According to RPBE ΔSCF on r2SCAN+rVV10 geometries, a surface Ta atom (bonded to 3 N and H, and to C of the adsorbate; level with the adsorbate-free surface's top heavy atom; one of 2 alike) beside reacted SiMe3Cl (split into C2H6Si (on Ta), CH3 (on Ta) and Cl (on Ta)) on bare θ-TaN(0001), ending in Ta (adsorbed at an areal density of 1.12/nm²) (remark: its lab check passed, but had no case like this; the surface is metastable, as it has a lower form; other products may be lower) has a Ta 4f7/2 CLS relative to the substrate component of -0.72 eV.